DFT results

- C18H14O2Se2 in P-1: DFT-LDA theoretical smallest direct gap 1.114 eV
- BaAgN in C2/c, -1.2% uniaxial strain parallel to [010]: HSE06 hybrid DFT theoretical smallest direct gap 1.167 eV
- Na4HF3 in Pm-3m: GW (G0W0 from r2SCAN) theoretical smallest direct gap 9.380 eV
- thallium hexafluoroantimonate (TlSbF6) in R-3m, initial symmetry C2/m: HSE06 hybrid DFT theoretical smallest direct gap 6.152 eV, shear modulus (Hill average) 5.41 GPa, Young's modulus (Hill average) 14.49 GPa, elastic constant C11 26.73 GPa, elastic constant C12 15.04 GPa, elastic constant C13 8.75 GPa
- C3H6N6O5 in P21/c, 6 GPa: DD-r2SCANH theoretical smallest direct gap 4.201 eV
- CsClF2 in R-3m: DD-r2SCANH theoretical smallest direct gap 9.065 eV
- ZrTiS4 in P2/m: M08-SO theoretical smallest direct gap 3.713 eV
- Ga2ScB3N6 in P-62m: HSE06+D3 theoretical smallest direct gap 2.572 eV